When the point defect F(O) in defect spinel Zn₂Ti₃O₈ (site 24e at 0.11 0.14 0.39, in the growth that favours it most) is calculated with r²SCAN with HSE06 band edges (remark: further charges may be stable), the formation energy with Fermi level at valence band top (charge +1) is -3.30 eV and the formation energy with Fermi level at valence band top (charge 0) is 0.56 eV.

When the point defect N(Se) in TlLaGeSe₄ (space group Pbca) (site 8c at 0.09 0.66 0.7) is calculated with r²SCAN+rVV10 with HSE06 band edges, the zero phonon line (electron capture at charge 0) is 1.76 eV, the relaxation energy (electron capture at charge 0) is 0.73 eV, the mean phonon energy (electron capture at charge 0) is 23 meV, the classical barrier to nonradiative capture (electron capture at charge 0) is 0.37 eV, the emission peak if radiative (electron capture at charge 0) is 1.03 eV and the emission width at 300 K (electron capture at charge 0) is 0.47 eV.

When the point defect V(Ge) in MgGeN₂ (space group I4̄2d) is calculated with r²SCAN with HSE06 band edges, the emission width at 300 K (hole capture at charge 0) is 0.60 eV.

When Sb on Te's site in Ca3Zn3Te2O12 (space group Ia-3d) is calculated with r²SCAN with HSE06 band edges (remark: further charges may be stable), the unpaired electrons (charge 0) is 1 and the unpaired electrons (charge -1) is 0.00.